Calculated properties

crystal, symmetry, case, theory, remark, result
wurtzite AlN co-doped with Zn (12.5% of cation sites) and Hf (12.5% of cation sites), -, "no applied stress, one SQS realization with cell contents Al36Zn6Hf6N48", HSE06, not checked against measurements, lattice parameter a 3.198 Å; c-axis length 5.015 Å
zinc-blende AlAs, F-43m, Sn on As's site, DD-RSH-CAM, this method missed its lab check on levels, zero-phonon line energy E_ZPL for capture of an electron by the defect with charge 0 1.30 eV; lattice relaxation energy for electron capture by the 0 charge state 0.34 eV; average vibrational quantum for electron capture by a centre of charge 0 39 meV; lower bound on the electron–phonon coupling strength (Huang–Rhys S) for electron capture at defect charge 0 8.8; classical nonradiative multiphonon (NMP) barrier for electron capture in charge state 0 0.66 eV; emission maximum assuming radiative electron capture by a center of charge 0 0.96 eV